Crystal & Symmetry & Case & Functional & Remark & Result & experiment \\
\hline
willemite-II Si$_{3}$N$_{4}$ & No. 220 & -1.5% biaxial strain in the (110) plane & DFT (PBEsol) & doubtful & direction-averaged hole mass m$_{h}$ (harmonic mean) 1.264 m_0 & - \\
rhombohedral ScZnAlO$_{4}$ & No. 160 & - & PW91 & doubtful & direction-averaged hole mass m$_{h}$ (harmonic mean) 1.918 m_0 & - \\
rhombohedral perovskite KNbO$_{3}$ & - & +1% biaxial strain in the (0001) plane & DFT (PBE) & doubtful & direction-averaged hole mass m$_{h}$ (harmonic mean) 1.758 m_0 & - \\
orthorhombic ZrTi$_{3}$O$_{8}$ & No. 71 & +2% biaxial strain in the (001) plane & DFT (PBE) & - & direction-averaged hole mass m$_{h}$ (harmonic mean) 2.224 m_0 & - \\
Y2CH2 & I-4m2 & - & DFT (LDA) & - & direction-averaged hole mass m$_{h}$ (harmonic mean) 0.458 m_0 & - \\
WMoS$_{2}$Te$_{2}$ & - & isolated sheet, +1.2% biaxial strain in its plane & rev-vdW-DF2 & doubtful & direction-averaged hole mass m$_{h}$ (harmonic mean) 0.541 m_0 & - \\
trigonal ScGaN$_{2}$ & No. 156 & - & DFT (PBE) & doubtful & direction-averaged hole mass m$_{h}$ (harmonic mean) 2.518 m_0 & - \\
monoclinic Ge$_{2}$SiN$_{4}$ & No. 9 & -1.5% biaxial strain in the (100) plane & DFT (PBEsol) & doubtful & direction-averaged hole mass m$_{h}$ (harmonic mean) 1.259 m_0; E(ε) − E(0) 6.387 meV/atom & - \\
WSSe & P-3m1 & +2% uniaxial strain along [11-20], other dimensions held & DFT (LDA) & - & direction-averaged hole mass m$_{h}$ (harmonic mean) 0.720 m_0 & - \\
tetragonal NaInTe$_{2}$ & No. 140 & at 1 GPa & PBE+D3(BJ) & - & direction-averaged hole mass m$_{h}$ (harmonic mean) 0.446 m_0 & - \\
trigonal Pb$_{2}$SnZr$_{3}$O$_{9}$ & No. 164 & - & PBE+U & - & direction-averaged hole mass m$_{h}$ (harmonic mean) 0.505 m_0 & - \\
fluorite CdF$_{2}$ & No. 225 & -4.5% uniaxial strain along [110], other dimensions held & DFT (PBEsol) & doubtful & direction-averaged hole mass m$_{h}$ (harmonic mean) 2.758 m_0; E(ε) − E(0) 14.95 meV/atom & - \\
brookite TiO$_{2}$ & No. 61 & +1.5% uniaxial strain along [010] & GFN1-xTB (tight binding) & - & direction-averaged hole mass m$_{h}$ (harmonic mean) 2.713 m_0; E(ε) − E(0) 1.269 meV/atom; axial stress under uniaxial loading (tensile positive) 2.748 GPa & unstrained TiO2 (anatase, I41/amd): hole mass = 0.8 m_e \\
monoclinic Sn$_{4}$Se$_{5}$S$_{3}$ & No. 8 & +3% uniaxial strain along [001] & DFT (LDA) & - & direction-averaged hole mass m$_{h}$ (harmonic mean) 0.979 m_0 & - \\
AgAlGe2O6 & R-3 & - & PW91 & - & direction-averaged hole mass m$_{h}$ (harmonic mean) 3.008 m_0 & - \\
monoclinic Mo$_{4}$Se$_{5}$S$_{3}$ & No. 8 & +1% uniaxial strain along [010] & LAK & - & direction-averaged hole mass m$_{h}$ (harmonic mean) 0.823 m_0 & - \\